Within DFT-HSE06, polar orthorhombic (Pca21) HfO2 with Al on 12.5% of the cation sites and compensating vacancies on 3.12% of the O sites, with the dopants filling adjacent cation planes in turn, normal to the polar phase's b axis (stress-free, Hf28Al4O62 cell, single domain, axis 1 the long one and 3 along the polarization as counted from fluorite) (remark: not checked against measurements) is found to have an elastic stiffness C44 of 93 GPa, an elastic stiffness C55 of 63 GPa and an elastic stiffness C66 of 103 GPa.